Calculated properties

InNbO$_4$ (space group P2/c), cadmium-on-niobium substitution (CdNb), 1 in 4 / DFT (r2SCAN) / substitution energy: 12.0 eV
Ti$_5$In$_6$ (space group Immm), neutral titanium vacancy defect (VTi) (site 3 of 3), 33-atom cell, Ti-rich / MACE-MPA-0 (machine-learned potential) / formation energy: 1.4 eV
Au$_3$F$_8$ (space group P2$_1$/c), oxygen-on-fluorine substitution (OF) (site 1 of 4), 3.12% O / HISS / density of states within about 0.4 eV of the Fermi level: 0.192 states/eV per atom
Sc$_4$IrNi$_2$ (space group R-3m) / SevenNet-l3i5 (machine-learned potential) / elastic constant C44: 35.42 GPa / Poisson's ratio (Hill average): 0.375 / longitudinal speed of sound in a polycrystal: 4.449 km/s / transverse speed of sound in a polycrystal: 1.990 km/s / elastic Debye temperature: 252.9 K
Pd$_{13}$Te$_3$ (space group Fd-3m), copper-on-palladium substitution (CuPd) (next to 1 Te), 1 in 26 / DFT (r2SCAN) / substitution energy: 0.3 eV
RbSnCl$_2$I (space group P-1), (110) surface, 4.6 Å film / hybrid DFT (HSE06) / calculated smallest direct gap: 4.610 eV
L12 TiPd$_3$, niobium-on-titanium substitution (NbTi), 1 in 8 / r²SCAN+D3(BJ) / substitution energy: 1.5 eV
RbNiC$_2$N$_2$Br (space group I4/mmm), neutral nickel vacancy defect (VNi) (next to 4 N), 28-atom cell, from the pure elements / hybrid DFT (HSE06) (remark: doubtful: it includes the strain energy of another functional's geometry) / formation energy: 5.5 eV